According to r²SCAN, ordered Hf0.5Ti0.5Ir [P4/mmm] has a formation energy from the elements of -0.93 eV/atom.
According to r²SCAN+rVV10, LaYI5 [P2_1/m] has a formation energy from the elements of -1.63 eV/atom.
According to r²SCAN+rVV10, Cs2CuHgCl6 [I4/mmm] has a formation energy from the elements of -1.50 eV/atom.
According to r²SCAN, Zr6PdBi2 [P-62m] has a formation energy from the elements of -0.47 eV/atom.
According to r²SCAN, CaPd3In5 [Cmcm] has a formation energy from the elements of -0.46 eV/atom.
At the r²SCAN level, MgGa2Al [P4/mmm] shows a formation energy from the elements of -0.02 eV/atom.
According to r²SCAN, AgOsF6 [R-3] has a formation energy from the elements of -1.86 eV/atom.
According to r²SCAN, Pd3In2 [P6_3/mmc] has a formation energy from the elements of -0.56 eV/atom.